Simulation summary

Q: What does PBE+U give for Ag5FeGe2O8 in C2?
A: The largest single-site spin moment (m_max) is 4.230 μ_B.

Q: What does PW91 give for MgCdCo4O6 in P3m1 (+2.25% biaxial strain in the (0001) plane)?
A: The largest single-site spin moment (m_max) is 2.614 μ_B.

Task: estimate the GGA-PBEsol result for MnCs₂Te₂ in Ibam (uniaxial ε_[010] = -4.5%, ε⊥ = 0).
Answer: largest single-site spin moment (m_max) 4.060 μ_B, E_strain 10.37 meV atom⁻¹ and uniaxial tensile stress (negative in compression) -1.744 GPa

Q: What does LDA give for AlMn in Pm-3m (remark: not the ground state)?
A: The largest single-site spin moment (m_max) is 1.633 μ_B.
Measurements on AlMn (τ, P4/mmm) find an ordered moment of 1.94 μB (for Mn).

Task: estimate the r²SCAN result for a 2D form of Cr₄S₃OBr₄.
Answer: largest single-site spin moment (m_max) 3.032 μ_B

Task: estimate the HSE result for ThCrSe3 in Cmcm.
Answer: largest single-site spin moment (m_max) 3.385 μ_B

Task: estimate the rev-vdW-DF2 result for MnBaAsCl in Cm ((001)-plane biaxial strain: +1.2%).
Answer: largest single-site spin moment (m_max) 4.038 μ_B, E_strain 1.584 meV atom⁻¹ and mean in-plane stress (negative in compression) 0.786 GPa

Q: What does revPBE give for TiFeO3 in R3c (at 5 GPa)?
A: The largest single-site spin moment (m_max) is 3.665 μ_B.
Experiment gives TiFeO3 (ilmenite, R-3) at ambient pressure an ordered moment of 4 μB (for Fe).

Q: What does r²SCAN give for K3MoF6 in Fm-3m (remark: doubtful)?
A: The largest single-site spin moment (m_max) is 1.691 μ_B.

Q: What does SCAN give for CoFe in Pm-3m (cell parameters taken from TiCo)?
A: The largest single-site spin moment (m_max) is 3.150 μ_B.
Measurements on unstrained CoFe (Pm-3m) find an ordered moment of 2.9 μB (for Fe).

Q: What does GGA-PBE give for Zn₅Co₇BC₂ in Pmma?
A: The largest single-site spin moment (m_max) is 0.330 μ_B.

Task: estimate the GGA-PBE result for MnSe in Pmc2₁ (-3% [100] uniaxial strain).
Answer: largest single-site spin moment (m_max) 4.410 μ_B